Computed values

| Formula | Symmetry | System | Functional | Remark | Result |
|---|---|---|---|---|---|
| Si4Ge3C | P-43m | - | GFN1-xTB (tight binding) | - | electronic density of states near the Fermi level (within about 0.4 eV) 0.167 states/eV per atom; ΔH_mix relative to SiGe (F-43m) and SiC (F-43m) 138.2 meV atom⁻¹ |
| Ti2Zr3Si3 | No. 193 | - | DFT (PBE) | - | electronic density of states near the Fermi level (within about 0.4 eV) 0.590 states/eV per atom |
| C14 Mg2Sr | No. 194 | - | WC | - | electronic density of states near the Fermi level (within about 0.4 eV) 0.763 states/eV per atom |
| CSi7 | No. 115 | - | GFN1-xTB (tight binding) | - | electronic density of states near the Fermi level (within about 0.4 eV) 0.078 states/eV per atom |
| Ta4HfC5 | No. 166 | O dopant on a C site (O_C) (site 1 of 3), 1/20 substitution | DFT (PBE) | - | electronic density of states near the Fermi level (within about 0.4 eV) 0.280 states/eV per atom |
| ordered Al1.5In4.5S7 | No. 6 | - | optB88-vdW | - | electronic density of states near the Fermi level (within about 0.4 eV) 0.166 states/eV per atom |
| Pt2Ni2GeSi3 | No. 6 | - | DFT (PBE) | - | electronic density of states near the Fermi level (within about 0.4 eV) 0.311 states/eV per atom; ΔH_mix relative to Pt4GeSi3 (Pm) and Ni4GeSi3 (Pm) 15.24 meV atom⁻¹ |
| NbZrB4 | No. 71 | - | DFT-LDA | - | electronic density of states near the Fermi level (within about 0.4 eV) 0.244 states/eV per atom |
| Al6ThLu | No. 187 | neutral He interstitial (He_i), cell size N_atoms = 24 | DFT (PBEsol) | - | electronic density of states near the Fermi level (within about 0.4 eV) 0.404 states/eV per atom |
| InY3P4 | No. 221 | neutral Y on the In site (Y_In), cell size N_atoms = 32 | optB88-vdW | - | electronic density of states near the Fermi level (within about 0.4 eV) 0.169 states/eV per atom |
| TiC | No. 194 | N dopant on a C site (N_C), 1/16 substitution | optB88-vdW | - | electronic density of states near the Fermi level (within about 0.4 eV) 0.178 states/eV per atom |
| AuHf2 | No. 139 | ε_biaxial = -0.75%, strain plane (001) | DFT (PBEsol) | - | electronic density of states near the Fermi level (within about 0.4 eV) 0.482 states/eV per atom |
| C15 Fe2Zr | No. 227 | Mo dopant on a Fe site (Mo_Fe), 1/16 substitution | DFT (PBEsol) | - | electronic density of states near the Fermi level (within about 0.4 eV) 1.007 states/eV per atom; degree of spin polarisation around E_F -12.85 %; net spin magnetic moment per cell 21.03 μB; largest atomic spin magnetic moment 1.741 μB |
| Cd5Mg | No. 189 | - | DFT (PBE) | - | electronic density of states near the Fermi level (within about 0.4 eV) 0.272 states/eV per atom |
| NiTiHf2Si8 | No. 6 | - | DFT (PBE) | - | electronic density of states near the Fermi level (within about 0.4 eV) 0.279 states/eV per atom |
| Ni2B | No. 140 | O dopant on a B site (O_B), 1/8 substitution | DFT (PBEsol) | - | electronic density of states near the Fermi level (within about 0.4 eV) 0.656 states/eV per atom |
| GeSiCSn | No. 156 | neutral vacant Sn site (Va_Sn) (site 1 of 3), cell size N_atoms = 36 | SCAN | - | electronic density of states near the Fermi level (within about 0.4 eV) 0.231 states/eV per atom |
| TiSi | No. 65 | neutral H interstitial (H_i), cell size N_atoms = 32 | r2SCAN meta-GGA | - | electronic density of states near the Fermi level (within about 0.4 eV) 0.519 states/eV per atom |
| VTiBe4 | No. 216 | - | revPBE | - | electronic density of states near the Fermi level (within about 0.4 eV) 0.569 states/eV per atom; degree of spin polarisation around E_F -38.37 %; largest atomic spin magnetic moment 1.420 μB |
| Al2Ba3Si2 | No. 71 | neutral vacant Si site (Va_Si), cell size N_atoms = 35 | DFT (PBEsol) | - | electronic density of states near the Fermi level (within about 0.4 eV) 0.613 states/eV per atom |
| CrMo3N4 | No. 164 | - | r2SCAN meta-GGA | doubtful | electronic density of states near the Fermi level (within about 0.4 eV) 0.474 states/eV per atom |
| NiFeB | No. 38 | - | DFT (PBE) | - | electronic density of states near the Fermi level (within about 0.4 eV) 0.815 states/eV per atom; degree of spin polarisation around E_F -31.99 %; largest atomic spin magnetic moment 1.931 μB |
| NbWCN | Pmma | - | r2SCAN meta-GGA | - | electronic density of states near the Fermi level (within about 0.4 eV) 0.216 states/eV per atom |
| Mo2WTaS8 | No. 156 | neutral Ta on the Mo site (Ta_Mo) (site 1 of 2), cell size N_atoms = 36 | r2SCAN+D3(BJ) | - | electronic density of states near the Fermi level (within about 0.4 eV) 0.272 states/eV per atom |
| Zr3W2Si3 | P63/mcm | neutral Si vacancy, 32-atom cell | DFT (PBEsol) | - | electronic density of states near the Fermi level (within about 0.4 eV) 0.544 states/eV per atom |
| tetragonal Nb4N3 | - | - | r2SCAN meta-GGA | - | electronic density of states near the Fermi level (within about 0.4 eV) 0.367 states/eV per atom |
| TiHf2C2N | I4mm | neutral Hf vacancy (next to 5 C and 1 N), 30-atom cell | DFT (PBEsol) | - | electronic density of states near the Fermi level (within about 0.4 eV) 0.267 states/eV per atom |
| Sn | No. 64 | - | MS2 | - | electronic density of states near the Fermi level (within about 0.4 eV) 0.543 states/eV per atom |
| AlAg | No. 6 | - | r2SCAN meta-GGA | - | electronic density of states near the Fermi level (within about 0.4 eV) 0.286 states/eV per atom |
| TaZr2C2N | No. 139 | Ti dopant on a Zr site (Ti_Zr), 1/10 substitution | r2SCAN meta-GGA | - | electronic density of states near the Fermi level (within about 0.4 eV) 0.278 states/eV per atom |
| MgCdCu2O4 | Pm | - | DFT-LDA | - | electronic density of states near the Fermi level (within about 0.4 eV) 0.620 states/eV per atom; degree of spin polarisation around E_F -15.73 %; largest atomic spin magnetic moment 0.262 μB |
| TiCuAl4 | Cmmm | neutral Al vacancy (site 3 of 5), 24-atom cell | DFT (PBEsol) | - | electronic density of states near the Fermi level (within about 0.4 eV) 0.437 states/eV per atom |